Simulation summary

Within r2SCAN+U shifted to the HSE06 gap, BiFeIn$_{2}$O$_{6}$ [R3, #146] is found to have a direct optical absorption onset E$_{onset}$ at 1 μm⁻¹ of 2.98 eV, a calculated absorption onset relative to the band gap of 0.12 eV, a direct optical absorption onset E$_{onset}$ at 10 μm⁻¹ of 3.04 eV, a direct contribution to the absorption coefficient at 589 nm of 0.00 per μm and an ideal solar cell efficiency for a 0.5 μm thick absorber with direct absorption only of 4.7 %.
Within r2SCAN shifted to the HSE06 gap, KSeO$_{3}$F [P$\bar{3}$m1, #164] is found to have a direct optical absorption onset E$_{onset}$ at 1 μm⁻¹ of 6.47 eV, a calculated absorption onset relative to the band gap of 0.79 eV, a direct optical absorption onset E$_{onset}$ at 10 μm⁻¹ of 7.23 eV, a direct contribution to the absorption coefficient at 589 nm of 0.00 per μm and an ideal solar cell efficiency for a 0.5 μm thick absorber with direct absorption only of 0.0 %.
Within r2SCAN shifted to the HSE06 gap, PuH$_{2}$CP$_{2}$O$_{6}$ [C2/m, #12] is found to have a direct optical absorption onset E$_{onset}$ at 1 μm⁻¹ of 3.21 eV, a calculated absorption onset relative to the band gap of 0.14 eV, a direct optical absorption onset E$_{onset}$ at 10 μm⁻¹ of 4.49 eV, a direct contribution to the absorption coefficient at 589 nm of 0.00 per μm and an ideal solar cell efficiency for a 0.5 μm thick absorber with direct absorption only of 2.8 %.
LaCeO$_{2}$Te [I4mm, #107] was studied in r2SCAN shifted to the HSE06 gap, where its direct optical absorption onset E$_{onset}$ at 1 μm⁻¹ equals 3.09 eV, its calculated absorption onset relative to the band gap equals 0.38 eV, its direct optical absorption onset E$_{onset}$ at 10 μm⁻¹ equals 3.28 eV, its direct contribution to the absorption coefficient at 589 nm equals 0.00 per μm and its ideal solar cell efficiency for a 0.5 μm thick absorber with direct absorption only equals 3.3 %.
mullite-type Mn2O5Y was studied in r2SCAN+U shifted to the HSE06 gap, where its direct optical absorption onset E$_{onset}$ at 1 μm⁻¹ equals 3.39 eV, its calculated absorption onset relative to the band gap equals 0.31 eV, its direct optical absorption onset E$_{onset}$ at 10 μm⁻¹ equals 3.70 eV, its direct contribution to the absorption coefficient at 589 nm equals 0.00 per μm and its ideal solar cell efficiency for a 0.5 μm thick absorber with direct absorption only equals 2.1 %.
KNdP$_{4}$O$_{12}$ [C2/c, #15] was studied in r2SCAN shifted to the HSE06 gap (remark: 4f levels left out), where its direct optical absorption onset E$_{onset}$ at 1 μm⁻¹ equals 7.96 eV, its calculated absorption onset relative to the band gap equals 0.54 eV, its direct optical absorption onset E$_{onset}$ at 10 μm⁻¹ equals 8.64 eV, its direct contribution to the absorption coefficient at 589 nm equals 0.00 per μm and its ideal solar cell efficiency for a 0.5 μm thick absorber with direct absorption only equals 0.0 %.
Within r2SCAN+U shifted to the HSE06 gap, CsCr(SO$_{4}$)$_{2}$ [P$\bar{3}$, #147] is found to have a direct optical absorption onset E$_{onset}$ at 1 μm⁻¹ of 5.03 eV, a calculated absorption onset relative to the band gap of 0.06 eV, a direct optical absorption onset E$_{onset}$ at 10 μm⁻¹ of 5.27 eV, a direct contribution to the absorption coefficient at 589 nm of 0.00 per μm and an ideal solar cell efficiency for a 0.5 μm thick absorber with direct absorption only of 0.0 %.
Within r2SCAN+rVV10 shifted to the HSE06 gap, CsRb$_{2}$InI$_{4}$ [P2/m, #10] is found to have a direct optical absorption onset E$_{onset}$ at 1 μm⁻¹ of 3.77 eV, a calculated absorption onset relative to the band gap of 0.06 eV, a direct optical absorption onset E$_{onset}$ at 10 μm⁻¹ of 4.15 eV, a direct contribution to the absorption coefficient at 589 nm of 0.00 per μm and an ideal solar cell efficiency for a 0.5 μm thick absorber with direct absorption only of 0.3 %.
Within r2SCAN+rVV10 shifted to the HSE06 gap, hexagonal CsCdBr$_{3}$ is found to have a direct optical absorption onset E$_{onset}$ at 1 μm⁻¹ of 4.54 eV, a calculated absorption onset relative to the band gap of 0.42 eV, a direct optical absorption onset E$_{onset}$ at 10 μm⁻¹ of 4.92 eV, a direct contribution to the absorption coefficient at 589 nm of 0.00 per μm and an ideal solar cell efficiency for a 0.5 μm thick absorber with direct absorption only of 0.0 %.
Within r2SCAN shifted to the HSE06 gap, Cd4OF6 [P42/nmc] is found to have a direct optical absorption onset E$_{onset}$ at 1 μm⁻¹ of 3.78 eV, a calculated absorption onset relative to the band gap of 0.08 eV, a direct optical absorption onset E$_{onset}$ at 10 μm⁻¹ of 5.55 eV, a direct contribution to the absorption coefficient at 589 nm of 0.00 per μm and an ideal solar cell efficiency for a 0.5 μm thick absorber with direct absorption only of 0.3 %.
Within r2SCAN+rVV10 shifted to the HSE06 gap, BaAgPS4 [I-4] is found to have a direct optical absorption onset E$_{onset}$ at 1 μm⁻¹ of 3.37 eV, a calculated absorption onset relative to the band gap of 0.02 eV, a direct optical absorption onset E$_{onset}$ at 10 μm⁻¹ of 3.88 eV, a direct contribution to the absorption coefficient at 589 nm of 0.00 per μm and an ideal solar cell efficiency for a 0.5 μm thick absorber with direct absorption only of 1.8 %.
FrTl$_{4}$Br$_{5}$ [Immm, #71] was studied in r2SCAN+rVV10 shifted to the HSE06 gap, where its direct optical absorption onset E$_{onset}$ at 1 μm⁻¹ equals 3.37 eV, its calculated absorption onset relative to the band gap equals 0.10 eV, its direct optical absorption onset E$_{onset}$ at 10 μm⁻¹ equals 3.98 eV, its direct contribution to the absorption coefficient at 589 nm equals 0.00 per μm and its ideal solar cell efficiency for a 0.5 μm thick absorber with direct absorption only equals 1.8 %.
CsCaH$_{2}$F [P4/mmm, #123] was studied in r2SCAN shifted to the HSE06 gap, where its direct optical absorption onset E$_{onset}$ at 1 μm⁻¹ equals 4.24 eV, its calculated absorption onset relative to the band gap equals 0.04 eV, its direct optical absorption onset E$_{onset}$ at 10 μm⁻¹ equals 5.62 eV, its direct contribution to the absorption coefficient at 589 nm equals 0.00 per μm and its ideal solar cell efficiency for a 0.5 μm thick absorber with direct absorption only equals 0.0 %.
Within r2SCAN+U+rVV10 shifted to the HSE06 gap, RbCoBr$_{3}$ [P6$_{3}$/mmc, #194] is found to have a direct optical absorption onset E$_{onset}$ at 1 μm⁻¹ of 3.79 eV, a calculated absorption onset relative to the band gap of 0.08 eV, a direct optical absorption onset E$_{onset}$ at 10 μm⁻¹ of 4.30 eV, a direct contribution to the absorption coefficient at 589 nm of 0.00 per μm and an ideal solar cell efficiency for a 0.5 μm thick absorber with direct absorption only of 0.3 %.
Within r2SCAN+rVV10 shifted to the HSE06 gap, Li$_{3}$LaI$_{6}$ [C2, #5] is found to have a direct optical absorption onset E$_{onset}$ at 1 μm⁻¹ of 4.22 eV, a calculated absorption onset relative to the band gap of 0.17 eV, a direct optical absorption onset E$_{onset}$ at 10 μm⁻¹ of 4.37 eV, a direct contribution to the absorption coefficient at 589 nm of 0.00 per μm and an ideal solar cell efficiency for a 0.5 μm thick absorber with direct absorption only of 0.0 %.
Within r2SCAN shifted to the HSE06 gap, AgCuGaF$_{6}$ [C2/c, #15] is found to have a direct optical absorption onset E$_{onset}$ at 1 μm⁻¹ of 3.41 eV, a calculated absorption onset relative to the band gap of 0.06 eV, a direct optical absorption onset E$_{onset}$ at 10 μm⁻¹ of 3.42 eV, a direct contribution to the absorption coefficient at 589 nm of 0.00 per μm and an ideal solar cell efficiency for a 0.5 μm thick absorber with direct absorption only of 1.5 %.
Within r2SCAN shifted to the HSE06 gap, Tm$_{2}$Cu$_{2}$O$_{5}$ [Pna2$_{1}$, #33] (remark: 4f levels left out) is found to have a direct optical absorption onset E$_{onset}$ at 1 μm⁻¹ of 3.66 eV, a calculated absorption onset relative to the band gap of 0.04 eV, a direct optical absorption onset E$_{onset}$ at 10 μm⁻¹ of 4.34 eV, a direct contribution to the absorption coefficient at 589 nm of 0.00 per μm and an ideal solar cell efficiency for a 0.5 μm thick absorber with direct absorption only of 0.6 %.
Ba$_{2}$AuF$_{6}$ [Cmce, #64] was studied in r2SCAN shifted to the HSE06 gap, where its direct optical absorption onset E$_{onset}$ at 1 μm⁻¹ equals 4.23 eV, its calculated absorption onset relative to the band gap equals 1.55 eV, its direct optical absorption onset E$_{onset}$ at 10 μm⁻¹ equals 4.34 eV, its direct contribution to the absorption coefficient at 589 nm equals 0.00 per μm and its ideal solar cell efficiency for a 0.5 μm thick absorber with direct absorption only equals 0.0 %.
Pb$_{3}$TeO$_{6}$ [R$\bar{3}$, #148] was studied in r2SCAN shifted to the HSE06 gap, where its direct optical absorption onset E$_{onset}$ at 1 μm⁻¹ equals 3.35 eV, its calculated absorption onset relative to the band gap equals 0.19 eV, its direct optical absorption onset E$_{onset}$ at 10 μm⁻¹ equals 3.42 eV, its direct contribution to the absorption coefficient at 589 nm equals 0.00 per μm and its ideal solar cell efficiency for a 0.5 μm thick absorber with direct absorption only equals 1.8 %.
Within r2SCAN+rVV10 shifted to the HSE06 gap, C$_{10}$H$_{8}$CuN$_{2}$O$_{6}$V$_{2}$ [P$\bar{1}$, #2] is found to have a direct optical absorption onset E$_{onset}$ at 1 μm⁻¹ of 3.49 eV, a calculated absorption onset relative to the band gap of 0.10 eV, a direct optical absorption onset E$_{onset}$ at 10 μm⁻¹ of 5.00 eV, a direct contribution to the absorption coefficient at 589 nm of 0.00 per μm and an ideal solar cell efficiency for a 0.5 μm thick absorber with direct absorption only of 0.5 %.